DFT results

Within GGA-PBEsol, Mg2Sc6O (Fm-3m) is found to have a formation energy of -0.7 eV/atom.

Within GGA-PBEsol, cubic RuVCoGa (F-43m) is found to have a formation energy of -0.3 eV/atom.

Within GGA-PBEsol, Ag3Cd2SbO6 (C2/m) is found to have a formation energy of -0.9 eV/atom.

tetragonal AgCu3Ga3 (I4mm) was studied in AM05 (remark: doubtful: it includes the strain energy of another functional's geometry), where its formation energy equals 0.0 eV/atom.

monoclinic ordered Hf0.5Zr0.5SiO4 (Pm) was studied in r²SCAN, where its formation energy equals -3.3 eV/atom.

Within HSE, rhombohedral Zr2Al3Ni (R-3m) is found to have a formation energy of -0.6 eV/atom.

Within r²SCAN, tetragonal Rb2FeBr5 (I4mm) (remark: not the ground state) is found to have a formation energy of -1.5 eV/atom.

Within PET-OMat-S (machine-learned potential), ZrPtNi3Pd (Cm) (Cm order with 42% unlike pairs) is found to have a formation energy of -0.5 eV/atom.

Ru3Ni5 (Cmmm) was studied in r²SCAN, where its formation energy equals 0.2 eV/atom.

trigonal HfWSi2C4 (P3m1) (P3m1 order with 30% unlike pairs) was studied in vdW-DF2 (remark: doubtful: it includes the strain energy of another functional's geometry), where its formation energy equals 0.0 eV/atom.

Within GGA-PBEsol, monoclinic AlCu5 (P2/m) is found to have a formation energy of -0.1 eV/atom.

Within SCAN+rVV10, tetragonal ordered PbSn0.5Si0.5P2 (I-4) is found to have a formation energy of 0.1 eV/atom.

tetragonal RbLi2CrO4 (I-42m) (spins ferromagnetic) was studied in GGA-PBEsol, where its formation energy equals -2.0 eV/atom.

trigonal ordered NaNbSe1.5S0.5 (P3m1) was studied in MACE-MPA-0 (machine-learned potential), where its formation energy equals -1.1 eV/atom.

hexagonal Ni2PdCuIn2 (P-6m2) was studied in DFT-LDA, where its formation energy equals -0.1 eV/atom.

tetragonal LaMnNP (P4/nmm) was studied in HSE (remark: doubtful: it includes the strain energy of another functional's geometry), where its formation energy equals -0.9 eV/atom.

Within DFT-LDA, TaVW6 (Cmmm) (remark: doubtful: it includes the strain energy of another functional's geometry) is found to have a formation energy of -0.1 eV/atom.

WFeCo4Al2 (R-3m) was studied in MACE-MPA-0 (machine-learned potential), where its formation energy equals -0.3 eV/atom.

Within MS-PBEl, tetragonal Rb2AgBr7 (I4/mmm) (remark: doubtful: it includes the strain energy of another functional's geometry) is found to have a formation energy of -0.8 eV/atom.

Bi2Sb2Se3Te3 (R3m) was studied in rev-vdW-DF2, where its formation energy equals -0.2 eV/atom.

trigonal PtSnMoS6 (P3m1) was studied in r2SCAN+rVV10, where its formation energy equals -0.6 eV/atom.

Within MS0, Nb2Rh2AlSb (I-42d) is found to have a formation energy of -0.7 eV/atom.

LaMnTiGe2 (I-4m2) was studied in optB88-vdW (remark: doubtful: it includes the strain energy of another functional's geometry), where its formation energy equals -0.6 eV/atom.

hexagonal Ag3AlB8 (P6/mmm) was studied in SG4, where its formation energy equals 0.3 eV/atom.

Within HSE, La4AgZn2Al (C2/m) (C2/m order) (remark: doubtful: it includes the strain energy of another functional's geometry) is found to have a formation energy of -0.3 eV/atom.

Within HSE, tetragonal Sc2RePt3Si4 (P-4m2) is found to have a formation energy of -1.0 eV/atom.

tetragonal Pt5AgSi (P4/mmm) was studied in GGA-PBEsol, where its formation energy equals -0.3 eV/atom.

trigonal ZrTaS2Te2 (P3m1) was studied in r2SCAN+D3(BJ), where its formation energy equals -1.1 eV/atom.

trigonal ZrMo3S6Te2 (P3m1) was studied in HSE06+D3(BJ) (remark: doubtful: it includes the strain energy of another functional's geometry), where its formation energy equals -0.9 eV/atom.

BaMn2In2 (I4/mmm) was studied in vdW-DF-cx, where its formation energy equals 0.2 eV/atom.

orthorhombic ordered ScFe2Si0.5Ge0.5C (Amm2) was studied in r2SCAN+rVV10, where its formation energy equals -0.3 eV/atom.

monoclinic NbMo2Pt2Si6 (Cm) was studied in r²SCAN, where its formation energy equals -0.3 eV/atom.